DFT results

[r2SCAN] α-quartz SiO2(0001), geminal silanol density 9.7 nm⁻², loaded with 2.8 nm⁻² HCl, one impact of a neutral 25 eV Ar atom, normal incidence at 0 K, aimed 0.1 Å off the highest Si, the path missing an H 1.2 Å above the top by 1.83 Å and a second H 0.7 Å above the top by 1.46 Å (remark: not checked against measurements; a longer run might end differently; one trajectory, not a mean): net impact-induced energy change after slab relaxation, counting departed species at rest and taking the unimpacted slab plus free projectile as zero = 3.87 eV
[RPBE on r2SCAN geometries] reconstructed β-Si3N4(0001) without any termination, one impact of a neutral 25 eV N atom, perpendicular impact, aimed 1.78 Å laterally from a N atom lying 0.8 Å beneath the top and 0.46 Å from a Si atom 1.9 Å beneath the top, 0 K slab (remark: not checked against measurements; one trajectory, not a mean): lasting energy change of the relaxed slab holding the N and whatever left it, at rest, relative to the untouched slab and the free projectile = -1.77 eV
[r2SCAN] bare Si0.5Ge0.5(100), with buckled dimers (p(2×2)), one impact of a neutral 25 eV Ar atom, incident along the normal, aimed at a point 0.1 Å from the highest Si atom, on a line that passes 0.10 Å from Si 0.9 Å below the top and 1.97 Å from Ge 3.1 Å below the top, slab at 0 K (remark: not checked against measurements; not converged with the k-mesh; one trajectory, not a mean): net impact-induced energy change after slab relaxation, counting departed species at rest and taking the unimpacted slab plus free projectile as zero = 6.15 eV
[r2SCAN] surface-chlorinated monoclinic HfO2(-111), Cl coverage 2.3 terminal + 6.9 bridging per nm², one impact of a neutral 25 eV Ar atom, normal incidence, aimed at a point 0.1 Å from the middle of the widest gap between the top atoms, trajectory passing 0.14 Å from O 0.6 Å below the top and 1.89 Å from Hf 0.1 Å below the top, slab at 0 K (remark: not checked against measurements; one trajectory, not a mean): net impact-induced energy change after slab relaxation, counting departed species at rest and taking the unimpacted slab plus free projectile as zero = 2.25 eV
[RPBE on r2SCAN geometries] bare W(100), one impact of a neutral 25 eV He atom, incident along the normal, on a line that passes 1.16 Å from W at the top and 1.63 Å from W at the top, slab at 0 K (remark: not checked against measurements; a longer run might end differently; one trajectory, not a mean): lasting energy change of the relaxed slab holding the He and whatever left it, at rest, relative to the untouched slab and the free projectile = 5.66 eV
[PBEsol on r2SCAN geometries] (100)-oriented Si slab with a 2×1 reconstruction and every dimer atom singly terminated by F, one impact of a neutral 50 eV Ar atom, incident at 75° from the normal, on a line that passes 1.24 Å from F 1.5 Å above the top and 0.74 Å from F 1.5 Å above the top, slab at 0 K (remark: not checked against measurements; one trajectory, not a mean): net impact-induced energy change after slab relaxation, counting departed species at rest and taking the unimpacted slab plus free projectile as zero = 1.04 eV